polar Pca2₁ phase of ZrO$_{2}$ with 6.25 cat.% Ga and compensating vacancies on 1.56% of O sites, (111)-oriented film at +1% epitaxial strain, biaxial, one Zr$_{30}$Ga$_{2}$O$_{63}$ special quasirandom structure, uniform switching in which polar layers become spacers and vice versa / HSE06 on r2SCAN+rVV10 geometries (remark: not checked against measurements) / energy barrier for polarization reversal: 27.2 meV per formula unit
Zn$_{0.67}$Mg$_{0.33}$O (wurtzite), Al content 12.5% of cation sites, compensating cation vacancies 6.25% of cation sites, zero stress, one Zn$_{23}$Mg$_{16}$Al$_{6}$O$_{48}$ SQS supercell, best unconstrained minimum-energy path found for switching 48 f.u. / HSE06 on r2SCAN+rVV10 geometries (remark: not checked against measurements) / energy barrier for polarization reversal: 30.4 meV per formula unit
AlN (wurtzite), Zr content 6.25% of cation sites, compensating cation vacancies 2.08% of cation sites, (0001)-oriented film at -3% epitaxial strain, biaxial, one Al$_{44}$Zr$_{3}$N$_{48}$ special quasirandom structure, uniform switching through the hexagonal layered (h-BN-type) phase / DFT-PBEsol (remark: not checked against measurements) / energy barrier for polarization reversal: 511.9 meV per formula unit / reaction energy of polarization switching, E$_{final}$ − E$_{initial}$, without dopant rearrangement: 0.2 meV per formula unit / ferroelectric polarization P$_{s}$ along c, half of the total reversal 2P_s: 141.8 μC cm⁻²
wurtzite-type GaN with magnesium substituted on 12.5% and tin on 12.5% of the cation sites, stress-free, one Ga$_{36}$Mg$_{6}$Sn$_{6}$N$_{48}$ SQS, homogeneous ferroelectric reversal along the path through the layered-hexagonal nonpolar reference / DFT-r2SCAN (remark: not checked against measurements) / energy barrier for polarization reversal: 374.6 meV per formula unit / reaction energy of polarization switching, E$_{final}$ − E$_{initial}$, without dopant rearrangement: -1.7 meV per formula unit / ferroelectric polarization P$_{s}$ along c, half of the total reversal 2P_s: 127.0 μC cm⁻²
polar Pca2₁ phase of Hf$_{0.5}$Zr$_{0.5}$O$_{2}$ with 12.5 cat.% Y and compensating vacancies on 3.12% of O sites, (111) film, in-plane biaxial strain 0%, a single quasi-random Hf$_{14}$Zr$_{14}$Y$_{4}$O$_{62}$ configuration, best (lowest) unconstrained path found for reversing P in 32 f.u. / DFT (LDA) (remark: not checked against measurements) / energy barrier for polarization reversal: 62.6 meV per formula unit
wurtzite-type AlN with magnesium substituted on 16.7% and titanium on 16.7% of the cation sites, (0001)-oriented film at +3% epitaxial strain, biaxial, one Al$_{32}$Mg$_{8}$Ti$_{8}$N$_{48}$ special quasirandom structure, uniform switching through the hexagonal layered (h-BN-type) phase / DFT-r2SCAN (remark: not checked against measurements) / energy barrier for polarization reversal: 78.6 meV per formula unit / reaction energy of polarization switching, E$_{final}$ − E$_{initial}$, without dopant rearrangement: -1.7 meV per formula unit / ferroelectric polarization P$_{s}$ along c, half of the total reversal 2P_s: 106.6 μC cm⁻²
Pca2₁ HfO$_{2}$ with Ba on 6.25% and Ta on 12.5% of the cation sites, zero stress, one Hf$_{26}$Ta$_{4}$Ba$_{2}$O$_{64}$ SQS supercell, best unconstrained minimum-energy path found for switching 32 f.u. / DFT (LDA) (remark: not checked against measurements) / energy barrier for polarization reversal: 24.0 meV per formula unit
polar Pca2₁ phase of ZrO$_{2}$ with 6.25 cat.% Er and compensating vacancies on 1.56% of O sites, (111) film, -2% biaxial strain, Zr$_{30}$Er$_{2}$O$_{63}$ SQS cell, homogeneous polarization switching via the tetragonal phase / r2SCAN+rVV10 (remark: not checked against measurements) / energy barrier for polarization reversal: 27.4 meV per formula unit / reaction energy of polarization switching, E$_{final}$ − E$_{initial}$, without dopant rearrangement: 13.5 meV per formula unit / ferroelectric polarization P$_{s}$ along c, half of the total reversal 2P_s: 50.9 μC cm⁻² / spontaneous polarization P$_{s}$ perpendicular to the film plane: 30.3 μC cm⁻²
polar Pca2₁ phase of HfO$_{2}$ with 12.5 cat.% Gd and compensating vacancies on 3.12% of O sites, (111)-oriented film at 0% epitaxial strain, biaxial, one Hf$_{28}$Gd$_{4}$O$_{62}$ special quasirandom structure, uniform switching in which polar layers become spacers and vice versa / HSE06 on r2SCAN+rVV10 geometries (remark: not checked against measurements) / energy barrier for polarization reversal: 49.8 meV per formula unit
wurtzite Al0.75Sc0.25N with Si on 6.25% of the cation sites and compensating vacancies on 2.08% of the cation sites, (0001) film at -3% biaxial strain, one quasi-random Al32Sc12Si3N48 cell, lowest unconstrained path found for polarization reversal in 48 formula units / DFT (LDA) (remark: not checked against measurements) / energy barrier for polarization reversal: 72.0 meV per formula unit
Ca-doped wurtzite ZnS with Ca on 4.17% of cation sites, zero stress, one Zn$_{46}$Ca$_{2}$S$_{48}$ SQS supercell, best unconstrained minimum-energy path found for switching 48 f.u. / DFT-r2SCAN (remark: not checked against measurements) / energy barrier for polarization reversal: 73.4 meV per formula unit
ZrO$_{2}$ (Pca2₁), -2% biaxially strained (011) film, homogeneous polarization reversal along the T-phase path / HSE06 on r2SCAN+rVV10 geometries (remark: not checked against measurements) / energy barrier for polarization reversal: 34.2 meV per formula unit
HfO$_{2}$ in the polar orthorhombic Pca2_1 structure with Sr replacing 3.12% of the cations and O vacancies on 1.56% (compensating) and 3.12% (uncompensated) of the O sites, stress-free, one Hf$_{31}$SrO$_{61}$ SQS, homogeneous ferroelectric reversal, oxygen shifting across the cation planes via the Pbcm phase / DFT-r2SCAN (remark: not checked against measurements) / energy barrier for polarization reversal: 173.5 meV per formula unit / reaction energy of polarization switching, E$_{final}$ − E$_{initial}$, without dopant rearrangement: 14.1 meV per formula unit / ferroelectric polarization P$_{s}$ along c, half of the total reversal 2P_s: 67.2 μC cm⁻²
polar Pca2₁ phase of Hf$_{0.5}$Zr$_{0.5}$O$_{2}$ with 3.12 cat.% Sr and compensating vacancies on 1.56% of O sites, (111)-oriented film at 0% epitaxial strain, biaxial, one Zr$_{16}$Hf$_{15}$SrO$_{63}$ special quasirandom structure, uniform switching in which polar layers become spacers and vice versa / DFT (LDA) (remark: not checked against measurements) / energy barrier for polarization reversal: 54.1 meV per formula unit / reaction energy of polarization switching, E$_{final}$ − E$_{initial}$, without dopant rearrangement: 22.4 meV per formula unit / ferroelectric polarization P$_{s}$ along c, half of the total reversal 2P_s: 51.9 μC cm⁻²
wurtzite-type AlN with zinc substituted on 16.7% and hafnium on 16.7% of the cation sites, (0001) film, in-plane biaxial strain +2%, a single quasi-random Al$_{32}$Zn$_{8}$Hf$_{8}$N$_{48}$ configuration, best (lowest) unconstrained path found for reversing P in 48 f.u. / DFT-PBEsol (remark: not checked against measurements) / energy barrier for polarization reversal: 62.3 meV per formula unit
polar orthorhombic (Pca21) HfO2 with Mg on 6.25% of the cation sites and Ta on 12.5% of the cation sites, stress-free, one quasi-random Hf26Ta4Mg2O64 cell, uniform polarization reversal with oxygen crossing the cation planes, through Pbcm / DFT-PBEsol (remark: not checked against measurements) / energy barrier for polarization reversal: 168.4 meV per formula unit / reaction energy of polarization switching, E$_{final}$ − E$_{initial}$, without dopant rearrangement: 3.8 meV per formula unit / ferroelectric polarization P$_{s}$ along c, half of the total reversal 2P_s: 69.8 μC cm⁻²
Pca2₁ ZrO$_{2}$ with Y on 6.25% and Nb on 6.25% of the cation sites, ε = +2% (biaxial), (001) film, Zr$_{28}$Y$_{2}$Nb$_{2}$O$_{64}$ SQS supercell, uniform P reversal, oxygen moving across the cation planes via a Pbcm structure / DFT-r2SCAN (remark: not checked against measurements) / energy barrier for polarization reversal: 155.4 meV per formula unit / reaction energy of polarization switching, E$_{final}$ − E$_{initial}$, without dopant rearrangement: 0.7 meV per formula unit / ferroelectric polarization P$_{s}$ along c, half of the total reversal 2P_s: 74.3 μC cm⁻²
polar orthorhombic (Pca21) Hf0.5Zr0.5O2 with Tb on 6.25% of the cation sites and compensating vacancies on 1.56% of the O sites, stress-free, one quasi-random Hf15Zr15Tb2O63 cell, uniform polarization reversal through the tetragonal structure / HSE06 on r2SCAN+rVV10 geometries (remark: not checked against measurements) / energy barrier for polarization reversal: 46.9 meV per formula unit
wurtzite-type GaN with calcium substituted on 8.33% and hafnium on 8.33% of the cation sites, (0001) film, in-plane biaxial strain 0%, a single quasi-random Ga$_{40}$Ca$_{4}$Hf$_{4}$N$_{48}$ configuration, best (lowest) unconstrained path found for reversing P in 48 f.u. / HSE06 on r2SCAN+rVV10 geometries (remark: not checked against measurements) / energy barrier for polarization reversal: 87.4 meV per formula unit
polar orthorhombic (Pca21) ZrO2 with Zn on 3.12% of the cation sites and compensating vacancies on 1.56% of the O sites, (111) film at -2% biaxial strain, one quasi-random Zr31ZnO63 cell, uniform polarization reversal with the polar and spacer layers swapping roles / DFT-r2SCAN (remark: not checked against measurements) / energy barrier for polarization reversal: 33.2 meV per formula unit / reaction energy of polarization switching, E$_{final}$ − E$_{initial}$, without dopant rearrangement: 26.3 meV per formula unit / ferroelectric polarization P$_{s}$ along c, half of the total reversal 2P_s: 50.2 μC cm⁻²
wurtzite ZnO with Na on 25% of the cation sites and In on 25% of the cation sites, stress-free, one quasi-random Zn24Na12In12O48 cell, uniform polarization reversal through the layered hexagonal structure / DFT-PBEsol (remark: not checked against measurements) / energy barrier for polarization reversal: 26.5 meV per formula unit / reaction energy of polarization switching, E$_{final}$ − E$_{initial}$, without dopant rearrangement: -4.8 meV per formula unit
polar Pca2₁ phase of HfO$_{2}$ with 6.25 cat.% Gd and compensating vacancies on 1.56% of O sites, (001) film, in-plane biaxial strain +3%, a single quasi-random Hf$_{30}$Gd$_{2}$O$_{63}$ configuration, best (lowest) unconstrained path found for reversing P in 32 f.u. / r2SCAN+rVV10 (remark: not checked against measurements; the path passes a structure below both polar states; its saddle is one of uniform reversal) / energy barrier for polarization reversal: 23.2 meV per formula unit
polar Pca2₁ phase of HfO$_{2}$ with 6.25 cat.% La and compensating vacancies on 1.56% of O sites, (111) film, in-plane biaxial strain +1%, a single quasi-random Hf$_{30}$La$_{2}$O$_{63}$ configuration, best (lowest) unconstrained path found for reversing P in 32 f.u. / DFT (LDA) (remark: not checked against measurements) / energy barrier for polarization reversal: 48.5 meV per formula unit
polar Pca2₁ phase of Hf$_{0.5}$Zr$_{0.5}$O$_{2}$ with 6.25 cat.% Lu and compensating vacancies on 1.56% of O sites, (111) film, -2% biaxial strain, Hf$_{15}$Zr$_{15}$Lu$_{2}$O$_{63}$ SQS cell, homogeneous polarization switching via the tetragonal phase / DFT (LDA) (remark: not checked against measurements) / energy barrier for polarization reversal: 36.7 meV per formula unit / reaction energy of polarization switching, E$_{final}$ − E$_{initial}$, without dopant rearrangement: 11.0 meV per formula unit / ferroelectric polarization P$_{s}$ along c, half of the total reversal 2P_s: 54.7 μC cm⁻²